Simulation summary

Calculations on a neutral Si-on-Mn antisite (next to 3 Mn and 5 Si) in Mn11Si5 [Pm-3m] (32-atom cell, Si-rich) with DFT-PBEsol (remark: doubtful) yield a defect formation enthalpy ΔHf of 0.33 eV.
With SCAN+rVV10, we obtain for a neutral H interstitial defect in YPdAl5 [P4/mmm] (28-atom cell, from the pure elements) (remark: doubtful: it includes the strain energy of another functional's geometry) a defect formation enthalpy ΔHf of 0.05 eV.
Calculations on the neutral O vacancy (site 1 of 5) in LuScHfO5 [Cmc21] (32-atom cell, from the pure elements) with SevenNet-0+D3(BJ) (machine-learned potential) yield a defect formation enthalpy ΔHf of 7.38 eV.
With rVV10, we obtain for a neutral Se vacancy (site 2 of 2) in Pt3SSe2Te3 [Cm] (27-atom cell, from the pure elements) a defect formation enthalpy ΔHf of 1.61 eV.